{"compound": "RuCu", "space_group": "P-6m2, hexagonal", "method": "r²SCAN", "remark": "doubtful", "phonon-limited resistivity at 300 K [μΩ cm]": 16.6}
{"compound": "Co3RuAl4", "space_group": "Im-3m, cubic", "method": "PET-OMAD-S (machine-learned potential)", "shear modulus (Hill average) [GPa]": 120.9, "Young's modulus (Hill average) [GPa]": 298.1, "highest zone-centre vibration of the computed cell [cm⁻¹]": 415.3, "energy of mixing from RuAl and CoAl in the Pm-3m structure [meV/atom]": -13.82, "Poisson's ratio (Hill average)": 0.233, "longitudinal speed of sound in a polycrystal [km/s]": 7.148}